First-principles data

Crystal, Method, Remark, Energy at the step's foot relative to the terrace [eV]
a single Pd adatom at an A step (with a square microfacet) of Ni(111), RPBE, -, -0.722
a single Cu adatom at an A step (with a square microfacet) of Re(0001), r2SCAN+rVV10, -, -0.779
single Cr adatom at a close-packed step of Rh(100), RPBE, functionals disagree on its spin, -0.390
single Ni adatom at a close-packed step of V(110), DFT (PBEsol), "the adatom is metastable, as it's lower once it enters or rearranges the surface", -0.552
isolated Mn adatom at the B-type step (triangular microfacet) on Os(0001), DFT (PBEsol), -, -0.589
a single Nb adatom at a close-packed step of Pt(100), RPBE, "the adatom is metastable, as it's lower once it enters or rearranges the surface", -0.356
a single Ir adatom at an A step (with a square microfacet) of Al(111), DFT (PBEsol), "the adatom is metastable, as it's lower once it enters or rearranges the surface", -1.603
single Bi adatom at a close-packed step of Ta(110), r2SCAN+rVV10, the program warned about an electronic state; the slab's magnetism may be an artefact, -0.760
isolated Ti adatom at the A step of stepped Ag(111) (square microfacet), DFT (PBEsol), "the adatom is metastable, as it's lower once it enters or rearranges the surface", -0.884
a single Bi adatom at an A step (with a square microfacet) of Ir(111), DFT (PBEsol), -, -1.070
isolated Nb adatom at the B-type step (triangular microfacet) on Pd(111), r2SCAN+rVV10, "the adatom is metastable, as it's lower once it enters or rearranges the surface; the slab's magnetism may be an artefact", -1.547
single Zr adatom at a close-packed step of fcc Co(100), RPBE, -, -0.519
isolated Ag adatom at the B-type step (triangular microfacet) on Au(111), RPBE, -, -0.331